Crystal & Space group & Theory & Result \\
\hline
Y$_{3}$NiGa$_{10}$ & #47 & r2SCAN & interband ε2 (0.5 eV) 37; interband ε2 (0.75 eV) 31; interband ε2 (1 eV) 37; interband ε2 (1.25 eV) 29; interband ε2 (1.5 eV) 29; interband ε2 (2 eV) 26 \\
CaSc$_{4}$Pd$_{5}$ & #123 & r2SCAN & interband ε2 (0.5 eV) 74; interband ε2 (0.75 eV) 36; interband ε2 (1 eV) 24; interband ε2 (1.25 eV) 15; interband ε2 (1.5 eV) 8.6; interband ε2 (2 eV) 4.9 \\
TiRuAl & Cmcm & r2SCAN & interband ε2 (3 eV) 22; interband ε2 (5 eV) 12 \\
Ba2FeInO6 & Fm-3m & r2SCAN+U & interband ε2 (3 eV) 6.3; interband ε2 (5 eV) 1.9 \\
Hf$_{4}$CuZn & #123 & r2SCAN & interband ε2 (3 eV) 21; interband ε2 (5 eV) 9.4 \\
YbMgSn & #189 & r2SCAN & interband ε2 (0.5 eV) 34; interband ε2 (0.75 eV) 24; interband ε2 (1 eV) 17; interband ε2 (1.25 eV) 10; interband ε2 (1.5 eV) 11; interband ε2 (2 eV) 33 \\
SrPd3O6 & Cmmm & r2SCAN & interband ε2 (0.5 eV) 0.84; interband ε2 (0.75 eV) 2.0; interband ε2 (1 eV) 5.6; interband ε2 (1.25 eV) 11; interband ε2 (1.5 eV) 11; interband ε2 (2 eV) 11 \\
YNi$_{2}$Ga$_{2}$ & #139 & r2SCAN & interband ε2 (0.5 eV) 45; interband ε2 (0.75 eV) 39; interband ε2 (1 eV) 26; interband ε2 (1.25 eV) 15; interband ε2 (1.5 eV) 19; interband ε2 (2 eV) 13 \\
La$_{3}$Rh$_{2}$Ga$_{4}$ & #12 & r2SCAN & interband ε2 (3 eV) 12; interband ε2 (5 eV) 7.4 \\
ScTiCu$_{4}$Zn$_{2}$ & #123 & r2SCAN & interband ε2 (0.5 eV) 64; interband ε2 (0.75 eV) 44; interband ε2 (1 eV) 38; interband ε2 (1.25 eV) 24; interband ε2 (1.5 eV) 17; interband ε2 (2 eV) 10 \\
HfPd$_{9}$Sn$_{2}$ & #123 & r2SCAN & interband ε2 (0.5 eV) 29; interband ε2 (0.75 eV) 36; interband ε2 (1 eV) 45; interband ε2 (1.25 eV) 38; interband ε2 (1.5 eV) 44; interband ε2 (2 eV) 29 \\
1T-palladium diselenide & - & r2SCAN+rVV10 & interband ε2 (3 eV) 8.5; interband ε2 (5 eV) 2.4 \\